DFT results

elementary step HCOO* + * → HCO* + O* on Rh(100) by rev-vdW-DF2 (remark: this method missed its lab check) => intrinsic activation energy of the surface step, from the adsorbed reactant 0.89 eV
reaction (CH3)2NNH2* → N(CH3)2* + NH2* on Ru(0001) precovered with 3.1 Me-amd per nm², 1.59 nm² cell, Me-amd: N,N'-dimethylacetamidinate by r2SCAN+rVV10//rev-vdW-DF2 (remark: the same calculation in rev-vdW-DF2 missed its lab check on clean surfaces' barriers; the barrier may be too high, as the path starts above the reactants' lowest state) => intrinsic activation energy of the surface step, from the adsorbed reactant 1.06 eV, transition-state level on the energy profile, with the gas-phase reactant as zero 0.44 eV
elementary step CHCHCCHCO* + * → CHCHCCHC* + O* on Ir(100) by RPBE//rev-vdW-DF2 => intrinsic activation energy of the surface step, from the adsorbed reactant 1.29 eV